Calculated properties

compound	symmetry	system	theory	remark	principal component of A(¹⁷⁷Hf) with the smallest absolute value [MHz]	hafnium-177 hyperfine interaction tensor eigenvalue with the middle absolute value [MHz]	principal component of A(¹⁷⁷Hf) with the largest absolute value [MHz]
ordered Hf0.5Zr0.5O2	No. 7	Ga_Hf–N_O pair, polar orthorhombic phase, Hf and Zr in alternate (001) planes, charge +1, spin 1/2, on the O site with 2 Hf and 1 Zr at a mean 2.11 Å, about C1 symmetry, nucleus: Hf with 7 O at 2.08 to 2.30 Å, 3.07 Å from the atom with the most spin	DFT-HSE06	the isotropic part lacks core polarization	20.2	20.3	26.8
monoclinic HfO2	-	Tc replacing Hf, charge +2, spin 1/2, about C1 symmetry, nucleus: Hf with 7 O at 2.04 to 2.25 Å, 3.42 Å from the atom with the most spin	DFT-HSE06	hardly checked against measurements for such a metal; the isotropic part lacks core polarization	17.8	18.2	23.0
HfSiO4	I41/amd	Si on Hf's site next to Si on Hf's site, charge -1, spin 1/2, about C1 symmetry, nucleus: Hf with 8 O at 2.06 to 2.31 Å, 3.19 Å from the atom with the most spin	DFT-HSE06	this charge is never the stable one; the isotropic part lacks core polarization	0.91	1.17	1.52